First-principles data

Mn4P3 [C2/m, no. 12], lattice parameters set to Mn4As3 values by GGA-PBEsol => density of states within about 0.4 eV of the Fermi level 0.896 states/eV per atom, spin polarisation near the Fermi level -8.16 %, largest spin moment on one atom 2.705 μB
TiAlB4 [P6/mmm, no. 191], +1.5% biaxial strain parallel to (11-20) by r²SCAN => density of states within about 0.4 eV of the Fermi level 0.195 states/eV per atom, energy relative to the unstrained cell 6.500 meV/atom, mean in-plane stress, positive in tension 8.068 GPa
BaTiRuO6 [P-31m, no. 162] by GGA-PBEsol => density of states within about 0.4 eV of the Fermi level 0.770 states/eV per atom
Ba3CaSn2O9 [P-3m1, no. 164], (10-10) in-plane biaxial strain of -3%, no out-of-plane cell relaxation by vdW-DF2 => density of states within about 0.4 eV of the Fermi level 0.885 states/eV per atom, energy relative to the unstrained cell 23.71 meV/atom, mean in-plane stress, positive in tension -7.970 GPa
Mo5Ge3 [I4/mcm, no. 140], [001] axis strained uniaxially by -1.5% by GGA-PBEsol => density of states within about 0.4 eV of the Fermi level 0.652 states/eV per atom, energy relative to the unstrained cell 3.278 meV/atom, uniaxial stress, positive in tension -4.836 GPa
Zr5VC6 [C2/m, no. 12] by LAK => density of states within about 0.4 eV of the Fermi level 0.252 states/eV per atom
MnSe [Cmcm], on the lattice of TiSe by r²SCAN => density of states within about 0.4 eV of the Fermi level 0.376 states/eV per atom, spin polarisation near the Fermi level -5.25 %, largest spin moment on one atom 4.336 μB
CdSiAs2 [Cm, no. 8] by HSE => density of states within about 0.4 eV of the Fermi level 0.173 states/eV per atom
SrMg2Ir4Si4 [I-42m, no. 121], at 2.5 GPa by MS0 => density of states within about 0.4 eV of the Fermi level 0.382 states/eV per atom
NbZr5N5 [C2/m, no. 12] by LDA => density of states within about 0.4 eV of the Fermi level 0.434 states/eV per atom
ordered PtS1.25Te0.75 [Pm, no. 6] by LDA => density of states within about 0.4 eV of the Fermi level 0.296 states/eV per atom
Ba2CoPO6 [Fm-3m, no. 225], nonmagnetic calculation by r²SCAN => density of states within about 0.4 eV of the Fermi level 0.658 states/eV per atom
BaAg2 [Imma], on the lattice of BaZn2 by HISS => density of states within about 0.4 eV of the Fermi level 0.396 states/eV per atom
Sc2Ni2Ge3 [Cmcm] by r²SCAN => density of states within about 0.4 eV of the Fermi level 0.435 states/eV per atom
Nb3HfO8 [Pmmm], +2% uniaxial strain along [100] by r²SCAN => density of states within about 0.4 eV of the Fermi level 0.478 states/eV per atom, energy relative to the unstrained cell 3.769 meV/atom, uniaxial stress, positive in tension 4.830 GPa
C18H8N4Te2 [C2/m], -2% biaxial strain in the (001) plane by rVV10 => density of states within about 0.4 eV of the Fermi level 0.168 states/eV per atom, energy relative to the unstrained cell 1.412 meV/atom, mean in-plane stress, positive in tension -1.081 GPa